Relaxed structures from a DFT study of interstitial O near the interface of SiO2 on GaN(1-100)

They can include metastable forms and reference structures, such as a clean host or a free molecule. Learned potentials proposed many of the starting structures, and made any amorphous part.

A periodic cell (Ga160H8N160O141Si70, charge -1, net moment 1 μB), relaxed in HSE06:
539
Lattice="12.7344 10.3688 0 -12.7344 10.3688 0 -0.7418 0.9081 25.2844" pbc="T T T"
N -1.837 4.713 0.421
N -1.837 15.078 0.414
Ga -1.823 2.74 0.598
Ga 1.384 8.049 0.646
N 1.469 10.038 0.618
N -11.266 10.051 0.608
Ga -1.827 13.104 0.596
N 4.575 15.213 0.633
Ga -1.792 18.312 0.648
Ga 1.402 18.428 0.609
Ga 1.409 2.811 0.702
N -5.02 4.617 0.702
N 1.4 4.761 0.687
N 4.584 4.848 0.682
Ga -1.806 7.945 0.662
Ga -4.999 8.026 0.697
Ga 7.743 8.027 0.693
N -1.882 9.899 0.651
N 10.86 9.899 0.653
Ga 1.406 13.165 0.686
N -5.018 14.987 0.712
N 1.4 15.119 0.668
Ga -8.181 8.066 0.812
Ga 4.553 8.069 0.827
N -8.108 10.021 0.838
N 4.626 10.022 0.831
Ga -8.136 13.259 0.826
Ga 4.597 13.255 0.804
N -5.036 9.995 0.911
N 7.705 9.997 0.901
Ga -5 13.073 0.95
Ga 7.736 13.071 0.936
Ga -0.209 0.249 1.503
Ga -3.397 5.371 1.544
Ga -0.252 5.433 1.48
Ga -0.214 10.614 1.503
Ga -3.389 15.739 1.544
Ga -0.247 15.798 1.468
N -0.22 2.198 1.577
Ga 2.968 5.489 1.619
N -3.4 7.319 1.624
N -0.199 7.382 1.606
N -0.221 12.563 1.573
Ga 2.969 15.854 1.596
N -3.382 17.687 1.614
N -0.176 17.752 1.582
Ga -6.563 5.432 1.655
Ga 6.183 5.436 1.677
N -6.575 7.375 1.689
N 2.92 7.43 1.687
N 6.17 7.379 1.688
Ga -3.386 10.588 1.726
Ga 9.353 10.59 1.721
Ga -9.743 10.66 1.701
Ga 2.992 10.659 1.698
N -3.326 12.532 1.726
N 9.408 12.533 1.72
N -9.749 12.609 1.694
N 2.985 12.608 1.682
N 2.923 17.797 1.676
Ga -6.583 10.643 1.847
Ga 6.154 10.644 1.834
N -6.615 12.58 1.844
N 6.118 12.582 1.829
N -0.225 15.159 3.343
Ga -0.223 2.827 3.419
N -3.391 4.778 3.411
N -0.234 4.788 3.351
N 2.97 4.812 3.447
Ga -0.214 8.012 3.432
N -0.21 9.977 3.376
Ga -0.222 13.196 3.414
N -3.378 15.147 3.412
N 2.973 15.183 3.432
Ga -0.196 18.378 3.421
N -0.201 20.343 3.373
Ga -3.362 2.826 3.516
Ga 2.968 2.857 3.514
Ga -9.79 8.027 3.506
Ga -6.578 8.001 3.527
Ga -3.394 7.975 3.461
Ga 2.94 8.031 3.511
Ga 6.167 8.005 3.522
Ga 9.362 7.975 3.452
N -3.385 9.933 3.523
N 9.358 9.933 3.517
N -9.765 9.984 3.503
N 2.967 9.988 3.501
Ga -3.359 13.194 3.521
Ga 2.968 13.227 3.502
N -6.573 15.172 3.506
N 6.152 15.174 3.491
N -6.585 9.95 3.614
N 6.153 9.955 3.604
Ga -6.58 13.223 3.618
Ga 6.151 13.225 3.604
Ga -1.796 5.421 4.341
Ga 1.347 5.431 4.342
Ga -1.783 15.789 4.343
Ga 1.354 15.798 4.339
N -1.774 2.18 4.403
N 1.356 2.204 4.377
Ga -4.967 5.423 4.389
Ga 4.55 5.445 4.404
N -8.195 7.388 4.425
N -4.976 7.367 4.419
N -1.793 7.37 4.375
N 1.349 7.382 4.399
N 4.546 7.39 4.406
N 7.78 7.367 4.396
Ga -11.379 10.618 4.375
Ga -1.775 10.596 4.381
Ga 1.351 10.622 4.371
Ga 7.776 10.601 4.444
Ga 10.967 10.592 4.377
N -4.953 12.555 4.446
N -1.77 12.553 4.407
N 1.358 12.579 4.374
N 7.777 12.56 4.439
Ga -4.954 15.792 4.389
Ga 4.547 15.812 4.402
N -1.769 17.739 4.377
N 1.359 17.749 4.41
Ga -8.193 10.616 4.464
Ga -4.963 10.597 4.457
Ga 4.543 10.62 4.454
N -8.194 12.57 4.458
N 4.539 12.575 4.45
Ga -1.796 2.826 6.23
Ga 1.36 2.831 6.218
N -4.977 4.784 6.225
N -1.811 4.78 6.183
N 1.355 4.785 6.184
N 4.561 4.79 6.231
Ga -1.801 8.009 6.214
Ga 1.358 8.015 6.234
Ga 4.55 8.015 6.247
Ga 7.779 8.01 6.229
N -11.365 9.967 6.21
N -1.791 9.964 6.217
N 1.361 9.974 6.204
N 10.956 9.957 6.213
Ga -1.793 13.197 6.236
Ga 1.362 13.202 6.216
N -4.959 15.147 6.22
N -1.792 15.152 6.191
N 1.365 15.158 6.187
N 4.557 15.162 6.234
Ga -1.77 18.372 6.224
Ga 1.373 18.381 6.25
Ga -8.19 8.013 6.27
Ga -4.982 8.006 6.259
N -8.189 9.962 6.275
N -4.977 9.957 6.275
N 4.546 9.968 6.263
N 7.767 9.962 6.259
Ga -8.181 13.206 6.276
Ga -4.963 13.195 6.271
Ga 4.551 13.209 6.27
Ga 7.768 13.2 6.265
N -0.22 2.18 7.142
Ga -3.382 5.417 7.149
Ga -0.232 5.422 7.129
Ga 2.947 5.428 7.123
N -0.228 7.373 7.148
N 2.948 7.378 7.146
N 6.173 7.371 7.1
Ga 6.155 10.609 7.143
Ga 9.368 10.601 7.147
N -9.786 12.555 7.136
N -0.215 12.561 7.149
N 2.949 12.562 7.138
Ga -6.56 15.791 7.13
Ga -3.372 15.784 7.148
Ga -0.215 15.788 7.145
Ga 2.95 15.794 7.137
N -3.358 17.736 7.138
N -6.59 7.372 7.166
N -3.379 7.369 7.151
Ga -9.787 10.601 7.164
Ga -6.584 10.599 7.165
Ga -3.373 10.6 7.16
Ga -0.211 10.605 7.153
Ga 2.943 10.603 7.154
N -6.569 12.554 7.154
N -3.375 12.556 7.18
N 6.163 12.566 7.151
N 9.356 12.557 7.173
Ga 6.163 15.791 7.15
N -0.196 17.739 7.196
N 2.952 17.745 7.199
Ga -0.205 20.965 7.154
N 2.947 4.779 8.947
Ga 6.175 8.013 8.927
Ga -0.231 2.823 8.969
N -3.39 4.775 8.986
N -0.249 4.773 8.957
Ga -6.593 8.003 9.009
Ga -3.373 8.007 8.988
Ga -0.219 8.012 8.994
Ga 2.941 8.002 9.008
N -9.78 9.949 8.987
N -6.587 9.951 8.983
N -3.385 9.964 8.987
N -0.214 9.967 8.978
N 2.948 9.959 8.973
N 6.153 9.966 8.954
N 9.36 9.963 8.971
Ga -9.779 13.193 8.962
Ga -6.567 13.196 8.984
Ga -3.392 13.192 9.023
Ga -0.225 13.193 8.982
Ga 2.957 13.197 8.966
Ga 6.164 13.203 8.985
Ga 9.343 13.196 9.015
N -6.548 15.142 8.956
N -3.376 15.142 8.985
N -0.221 15.152 8.985
N 2.953 15.157 8.967
N 6.168 15.156 8.986
Ga -3.354 18.375 8.972
N -0.207 20.316 8.982
Ga -0.18 18.37 9.053
Ga 2.955 18.377 9.059
N 1.362 2.142 9.833
Ga 4.568 5.428 9.829
N 7.774 7.35 9.823
N 4.598 7.373 9.809
N -8.17 12.522 9.84
N -1.803 2.187 9.932
Ga -4.967 5.395 9.934
Ga -1.814 5.403 9.944
Ga 1.344 5.45 9.864
N -4.976 7.348 9.861
N -1.797 7.358 9.938
N 1.332 7.389 9.926
Ga -11.358 10.556 9.93
Ga -8.185 10.57 9.904
Ga -4.997 10.61 9.88
Ga -1.789 10.597 9.911
Ga 1.378 10.568 9.938
Ga 4.546 10.588 9.879
Ga 7.74 10.617 9.851
Ga 10.945 10.597 9.901
N 1.367 12.539 9.855
N -4.995 12.566 9.948
N -1.802 12.561 9.94
N 4.566 12.551 9.852
N 7.74 12.574 9.938
Ga -4.966 15.764 9.918
Ga -1.807 15.767 9.949
Ga 1.368 15.809 9.907
Ga 4.557 15.797 9.876
N -1.779 17.721 9.941
N -8.186 7.38 9.982
N 1.398 17.756 10.079
Ga 1.349 2.826 11.61
N 4.6 4.729 11.607
N 1.301 4.753 11.642
Ga 7.764 8.024 11.612
N 7.724 9.97 11.641
Ga -8.169 13.174 11.64
Ga 1.379 13.215 11.642
Ga -4.955 8.016 11.651
Ga 4.602 8.014 11.665
N -1.784 9.937 11.719
N 10.943 9.936 11.711
N -8.204 9.95 11.732
N -5.009 9.962 11.677
N 4.538 9.951 11.684
Ga 4.548 13.195 11.663
N 1.357 15.188 11.712
N 4.562 15.159 11.676
Ga -1.797 2.838 11.772
N -4.949 4.764 11.79
N -1.844 4.782 11.796
Ga -1.768 7.983 11.775
N -11.351 9.92 11.761
N 1.388 9.93 11.761
Ga -5.024 13.195 11.812
Ga -1.793 13.201 11.782
Ga 7.711 13.192 11.805
N -4.948 15.136 11.778
N -1.834 15.152 11.802
Ga -1.786 18.359 11.764
Ga -8.157 8.014 11.851
Ga 1.385 7.993 11.891
Ga 1.407 18.37 12.019
N 3.034 7.181 12.242
Ga 2.968 5.343 12.495
N 6.228 7.332 12.542
N -9.791 12.601 12.504
N 2.952 12.581 12.51
N -0.178 2.116 12.613
N -6.482 7.319 12.613
N -3.411 7.397 12.647
Ga 6.125 10.541 12.624
Ga -3.4 10.56 12.596
Ga 9.315 10.566 12.574
N -3.4 12.498 12.638
N -0.168 12.502 12.621
N 9.334 12.499 12.628
Ga -6.611 15.747 12.612
Ga 6.149 15.73 12.648
Ga 2.982 15.76 12.649
N -3.427 17.777 12.622
Ga -0.204 5.358 12.72
Ga -6.595 10.53 12.671
Ga -0.195 10.52 12.701
Ga -9.778 10.623 12.721
N -6.64 12.489 12.727
N 6.095 12.505 12.718
Ga -0.217 15.725 12.741
Ga -0.215 20.894 12.69
Ga -3.397 5.417 12.826
Ga 2.977 10.54 12.755
Ga -3.408 15.8 12.803
N -0.233 7.308 12.881
N -0.253 17.679 12.904
N 3.104 17.723 13.104
H -3.372 12.772 13.62
H 9.357 12.768 13.611
O 2.858 4.519 14.085
O 2.569 8.018 14.147
O 6.106 9.555 14.142
Si 2.903 13.211 14.149
Si -9.852 13.3 14.128
O -6.713 14.784 14.149
O 2.883 14.801 14.148
Si 0.028 2.757 14.234
O -0.241 4.327 14.223
Si 6.306 7.975 14.191
O -6.627 9.518 14.19
O -3.544 9.743 14.19
O 9.151 9.757 14.167
H -9.855 10.285 14.203
Si 0.046 13.13 14.245
O -0.18 14.709 14.246
O 6.017 14.767 14.182
Si -3.559 18.532 14.227
Si -6.345 7.949 14.258
Si -3.481 8.15 14.255
O -0.263 9.604 14.276
H 3.067 10.453 14.272
Si -6.983 13.226 14.316
Si 5.77 13.199 14.331
O -0.256 19.963 14.263
Si -0.521 8.046 14.519
Si -0.623 18.429 14.507
O -3.37 4.989 14.614
O -3.299 15.411 14.591
O 1.513 2.352 14.767
O 5.114 7.132 14.847
O 7.771 7.59 14.825
O 1.513 12.668 14.782
O 4.286 12.74 14.822
O -8.481 12.793 14.798
O -7.516 7.069 14.948
O -4.885 7.589 14.888
O -2.087 7.701 14.91
Si 3.64 17.836 14.879
O -2.17 18.104 14.916
O -1.052 1.9 15.076
O -1.077 12.329 15.081
Si 3.626 7.657 15.273
O 6.68 12.522 15.449
O -6.107 12.54 15.455
O -9.046 8.901 15.677
O 0.184 7.393 15.821
O 2.842 16.813 15.838
O 0.117 17.753 15.766
O 4.015 9.007 16.114
Si -3.411 4.679 16.192
Si -3.405 15.109 16.165
O 3.104 6.481 16.257
O -4.855 14.517 16.525
Si -1.36 2.282 16.608
O -2.377 3.499 16.579
Si -1.371 12.718 16.614
O -2.354 13.966 16.614
O 7.88 14.472 16.643
Si -5.506 13.096 16.839
Si 7.288 12.998 16.858
O 8.331 11.809 17.085
O -4.528 11.878 17.17
O 0.021 2.755 17.286
O -3.09 5.85 17.261
Si -8.848 9.151 17.28
O 0.018 13.133 17.313
O -3.186 16.287 17.254
Si 0.151 7.609 17.432
O -1.981 11.453 17.405
Si 0.067 17.953 17.381
O 10.822 11.384 17.451
Si 2.762 16.779 17.466
O -9.952 10.281 17.639
O 0.386 19.522 17.601
O 0.52 9.171 17.654
Si 4.001 9.25 17.682
Si 2.859 6.505 17.834
O 1.221 16.952 17.924
O -9.125 7.7 17.961
O -7.459 9.62 17.995
O 2.88 10.388 17.971
O 1.264 6.631 18.097
O -6.483 13.358 18.085
O 3.385 15.457 18.149
O -1.24 7.335 18.193
Si 9.39 11.444 18.207
Si -3.389 11.476 18.195
O 6.345 13.067 18.15
O -1.282 17.658 18.198
O 3.623 7.829 18.386
O 5.386 9.697 18.377
O 3.482 5.2 18.541
Si -11.3 9.988 18.484
Si -2.59 6.561 18.616
Si 1.455 10.024 18.643
Si -2.665 16.94 18.629
Si 0.435 2.515 18.823
O -3.696 10.043 18.787
O 8.986 10.076 18.892
Si 0.405 12.9 18.861
O 1.663 3.456 19.13
O -3.78 7.531 19.114
O -11.924 11.34 19.057
O 0.719 11.352 19.133
O 1.653 13.811 19.184
O -3.822 17.935 19.162
O -3.335 12.619 19.34
O 9.439 12.634 19.308
O 4.18 13.214 19.406
Si 3.108 14.403 19.356
Si 3.094 3.986 19.528
Si -6.993 12.932 19.547
O -8.586 13.147 19.49
Si -7.089 9.854 19.582
Si 5.742 12.901 19.625
O 1.847 19.398 19.691
O -0.763 2.951 19.792
Si -4.168 8.916 19.819
O -6.654 11.389 19.818
O -0.81 13.363 19.8
O -2.279 5.645 19.942
Si 8.581 8.932 19.938
O 1.79 9.091 19.894
O -2.361 15.994 19.932
O -5.783 8.983 20.021
Si 5.659 9.865 19.972
O 5.952 11.429 20.238
O 7.01 9.036 20.346
Si -2.137 2.425 20.43
Si -2.163 12.789 20.444
O -8.4 9.584 20.514
O 6.424 13.879 20.722
Si -9.797 8.81 20.838
O 4.334 9.437 20.823
O -6.332 13.786 20.762
O 3.152 15.084 20.81
O 3.314 17.635 20.927
O 3.055 4.517 21.047
O 3.159 7.121 21.002
Si 2.883 8.702 20.996
O -1.848 11.31 20.98
O 10.881 11.317 20.987
O -4.551 5.406 21.175
O -3.31 9.12 21.195
O -4.624 15.741 21.169
O 5.493 16.256 21.243
Si -2.956 5.124 21.326
O 5.386 5.773 21.275
O 9.521 9.077 21.255
Si -3.023 15.473 21.323
O -2.657 3.536 21.472
O -2.705 13.89 21.488
Si 6.711 15.226 21.546
Si 3.894 16.292 21.535
Si 3.795 5.808 21.635
Si -6.083 15.163 21.566
O -0.695 8.988 21.805
Si -2.028 9.929 21.795
O -0.613 19.403 21.775
Si -1.964 20.31 21.82
O -10.623 9.21 22.155
O 2.044 9.048 22.319
O -2.372 5.784 22.72
O -2.42 16.146 22.703
Si 0.633 19.702 22.798
Si 0.538 9.254 22.858
O -12.396 10.913 23.12
O 3.492 16.183 23.11
O 3.45 5.765 23.22
O 0.309 10.85 23.157
O -6.035 15.061 23.189
O 6.709 15.073 23.165
O -2.222 10.432 23.311
O 10.564 10.437 23.336
O -4.525 11.052 23.837
O 8.229 11.052 23.832
O -7.305 11.089 23.899
O 5.436 11.083 23.895
O -10.097 11.292 23.865
O 2.633 11.274 23.851
O -4.46 6.614 23.958
O -4.47 16.995 23.97
Si -2.855 6.478 24.113
O -7.1 6.831 24.145
Si -2.864 16.843 24.106
O 5.623 6.825 24.154
O 0.457 8.402 24.221
O 0.586 18.834 24.152
Si -5.831 5.867 24.261
Si -2.992 11.411 24.294
Si 9.759 11.414 24.297
Si -11.628 11.688 24.278
Si 1.1 11.653 24.277
Si -5.838 16.236 24.271
O -2.635 2.608 24.372
O 0.793 2.878 24.382
Si 4.04 6.628 24.429
O -2.314 7.94 24.382
O -2.643 12.972 24.371
O 0.785 13.214 24.372
Si 4.044 17.002 24.376
O -2.282 18.293 24.372
O -9.25 8.11 24.53
H -5.704 8.748 24.466
H 7.034 8.75 24.462
Si 6.872 11.547 24.544
Si -8.695 11.69 24.52
Si 4.037 11.678 24.505
O 4.083 13.271 24.549
O 3.477 8.104 24.558
Si -5.873 11.549 24.556
O -8.643 13.281 24.569
O -5.776 13.119 24.672
O 6.962 13.119 24.655
H 0.693 6.01 25.008
H 0.692 16.363 24.988
